Calculated properties

GeSiN2O in Cm, -1.5% biaxial strain in the (001) plane, other dimensions held | PET-OMat-S (machine-learned potential) | lowest optical phonon at the zone centre (negative if imaginary): 204.1 cm⁻¹
V$_2$MnNiO$_7$ in C2, monoclinic | SevenNet-l3i5 (machine-learned potential) | lowest optical phonon at the zone centre (negative if imaginary): 89.80 cm⁻¹
Al$_2$In$_4$N$_3$Sb$_3$ in Cm, monoclinic | SevenNet-l3i5 (machine-learned potential) | lowest optical phonon at the zone centre (negative if imaginary): 23.19 cm⁻¹
heazlewoodite (Ni$_3$S$_2$) | r2SCAN | lowest optical phonon at the zone centre (negative if imaginary): 192.9 cm⁻¹
ordered LiCl$_{0.8}$Br$_{0.2}$ in I4/mmm, tetragonal, at 16 GPa | PBE+D3(BJ) | lowest optical phonon at the zone centre (negative if imaginary): 81.82 cm⁻¹
L12 SnPd$_3$, +1% uniaxial strain along [111] | r2SCAN | lowest optical phonon at the zone centre (negative if imaginary): 102.1 cm⁻¹
ordered Mg$_{0.5}$Zn$_{0.5}$O in P3m1, trigonal, +3% uniaxial strain along [11-20], other dimensions held | PBEsol | lowest optical phonon at the zone centre (negative if imaginary): 131.7 cm⁻¹ | mean electronic relative permittivity: 3.869 | long-wavelength refractive index (mean over directions): 1.967
ordered Hf$_{0.25}$Ti$_{0.75}$Se$_2$ in Cm, monoclinic | GFN1-xTB (tight binding) | lowest optical phonon at the zone centre (negative if imaginary): -58.47 cm⁻¹
TaTiBa$_2$O$_6$ in P4/mmm, tetragonal | PET-OMat-S (machine-learned potential) | lowest optical phonon at the zone centre (negative if imaginary): 98.19 cm⁻¹
ZnHf$_3$ in Pmm2, orthorhombic | PBE | lowest optical phonon at the zone centre (negative if imaginary): 54.60 cm⁻¹
ordered Mg$_{0.5}$Zn$_{0.5}$ in P$\bar{6}$m2, hexagonal, -0.75% biaxial strain in the (0001) plane | r2SCAN | lowest optical phonon at the zone centre (negative if imaginary): 140.4 cm⁻¹
InSc$_3$YN$_5$ in R3m, rhombohedral | MACE-MPA-0+D3(BJ) (machine-learned potential) | lowest optical phonon at the zone centre (negative if imaginary): 85.47 cm⁻¹
ScCsPBr in R3m, rhombohedral | MACE-MPA-0 (machine-learned potential) | lowest optical phonon at the zone centre (negative if imaginary): 52.29 cm⁻¹
cubic antiperovskite Ca$_3$NP | SevenNet-0 (machine-learned potential) | lowest optical phonon at the zone centre (negative if imaginary): 105.5 cm⁻¹
InBAs$_2$ in P$\bar{4}$m2, tetragonal, +3% biaxial strain in the (001) plane | LDA | lowest optical phonon at the zone centre (negative if imaginary): 80.18 cm⁻¹
ordered Hf$_{0.5}$Zr$_{0.5}$S$_{0.5}$Se$_{1.5}$ in P3m1, trigonal, +1.5% biaxial strain in the (0001) plane | PBE+D3(BJ) | lowest optical phonon at the zone centre (negative if imaginary): 26.58 cm⁻¹
cubic ZrBaO$_3$, +4.5% biaxial strain in the (001) plane, other dimensions held | rigid-ion Morse (force field) | lowest optical phonon at the zone centre (negative if imaginary): 111.2 cm⁻¹
NbLiO$_3$ in P4mm, tetragonal, +2.25% shear strain between [001] and [110] | PBEsol | lowest optical phonon at the zone centre (negative if imaginary): 165.4 cm⁻¹
Zn2CuGeO4 in R3m | SevenNet-0 (machine-learned potential) | lowest optical phonon at the zone centre (negative if imaginary): 59.66 cm⁻¹
Ni3Pd in Fm-3m, at 2 GPa | MACE-MPA-0 (machine-learned potential) | lowest optical phonon at the zone centre (negative if imaginary): 162.6 cm⁻¹
ordered Sc$_{0.8}$Al$_{0.2}$N in I4/mmm, tetragonal, at 2.5 GPa | r2SCAN | lowest optical phonon at the zone centre (negative if imaginary): -87.65 cm⁻¹
ZnBa$_2$N$_2$ in I4/mmm, tetragonal, -3% biaxial strain in the (100) plane, other dimensions held | MACE-MPA-0 (machine-learned potential) | lowest optical phonon at the zone centre (negative if imaginary): 74.17 cm⁻¹
ordered Cd$_{0.875}$Hg$_{0.125}$Se in Cm, monoclinic | SevenNet-0 (machine-learned potential) | lowest optical phonon at the zone centre (negative if imaginary): 27.33 cm⁻¹
ordered W$_{0.5}$Mo$_{0.5}$ in Cmmm, orthorhombic, +2.4% biaxial strain in the (100) plane, other dimensions held | EAM (force field) | lowest optical phonon at the zone centre (negative if imaginary): 141.0 cm⁻¹
hexagonal diamond Si | GFN1-xTB (tight binding) | lowest optical phonon at the zone centre (negative if imaginary): 90.33 cm⁻¹
CdPbSSe in Pmm2, orthorhombic | PBEsol | lowest optical phonon at the zone centre (negative if imaginary): 29.63 cm⁻¹
CuPt-ordered In$_{0.5}$Ga$_{0.5}$Sb in R3m, rhombohedral, -0.75% biaxial strain in the (0001) plane | PBEsol | lowest optical phonon at the zone centre (negative if imaginary): 34.24 cm⁻¹
TiSrO$_3$ in Amm2, orthorhombic, at 1.5 GPa | PBEsol | lowest optical phonon at the zone centre (negative if imaginary): 12.86 cm⁻¹ | mean electronic relative permittivity: 6.319 | long-wavelength refractive index (mean over directions): 2.514; vs experiment: TiSrO3 (Pm-3m) at ambient pressure: electronic permittivity = 6.1 (from refractive index squared), refractive index = 2.41 (visible light)
ZrS$_2$, two-dimensional crystal, +0.75% biaxial strain in its plane | SevenNet-l3i5 (machine-learned potential) | lowest optical phonon at the zone centre (negative if imaginary): 149.3 cm⁻¹
GeTe, two-dimensional crystal | LDA | lowest optical phonon at the zone centre (negative if imaginary): 23.02 cm⁻¹
ordered Sn$_{0.75}$Si$_{0.25}$O$_2$ in P3m1, trigonal | SevenNet-l3i5 (machine-learned potential) | lowest optical phonon at the zone centre (negative if imaginary): -180.0 cm⁻¹
w-BN in P63mc, +2% uniaxial strain along [11-20] | PBEsol | lowest optical phonon at the zone centre (negative if imaginary): 465.4 cm⁻¹ | mean electronic relative permittivity: 4.658; vs experiment: unstrained BN (cubic): electronic permittivity = 4.5 (polycrystal, 298 K, hot-pressed compact of crystallites, infrared reflectivity oscillator analysis)